Compound, Symmetry, Method, Optical constant k of the film at 365 nm, Optical constant n of the film at a wavelength of 365 nm
CuFeO3, C2/m, "r2SCAN+U with the gap of HSE06, with independent particles", 1.82, 1.75
Sc3Cu3Zn, Cmcm, "r2SCAN, with independent particles", 1.97, 2.12
Ti3BiTe, P21/m, "r2SCAN, with independent particles", 2.14, 2.60
LiSrSb2, Pnma, "r2SCAN+rVV10, with independent particles", 1.99, 2.72
antiperovskite Ti3InC, -, "r2SCAN, with independent particles", 2.34, 2.37
Hf5N2, C2/c, "r2SCAN, with independent particles", 2.14, 2.39
HfV2O6, C2/m, "r2SCAN+U with the gap of HSE06, with independent particles", 0.19, 2.25
MnSn(BO3)2, R-3, "r2SCAN with the gap of HSE06, with independent particles", 0.00, 1.85
Ca4RuO6, R-3c, "r2SCAN with the gap of HSE06, with independent particles", 0.23, 2.13
LiLa2MoO6, P21/c, "r2SCAN+U with the gap of HSE06, with independent particles", 0.01, 2.59
Ba2BiSb2, Immm, "r2SCAN+rVV10, with independent particles", 2.38, 2.36
ScHf2Sb, Cmcm, "r2SCAN, with independent particles", 2.38, 2.82
LaCu4Al, Cmmm, "r2SCAN, with independent particles", 2.22, 1.90
FePtO4, I41md, "r2SCAN+U, with independent particles", 1.05, 2.91
La3Cu2In3, C2/m, "r2SCAN, with independent particles", 2.29, 2.05
Pu6Tl2C, Fm-3m, "r2SCAN, with independent particles", 2.15, 2.36
Gd2RhAl6Si4, R-3m, "r2SCAN, with independent particles", 2.65, 2.71
MgNi4As2, P42/mnm, "r2SCAN, with independent particles", 2.49, 2.07
V2O3 (vanadium sesquioxide), Ibca, "r2SCAN+U with the gap of HSE06, with independent particles", 0.33, 2.31
τ-Ti3Co20B6, -, "r2SCAN, with independent particles", 3.27, 2.60
Sc5AsTe5, C2/m, "r2SCAN, with independent particles", 1.77, 2.76
Ti4TaC4, C2/m, "r2SCAN, with independent particles", 2.24, 2.98
ScCd3, P63/mmc, "r2SCAN, with independent particles", 2.35, 2.72
NbMn2B4, Immm, "r2SCAN, with independent particles", 2.27, 2.73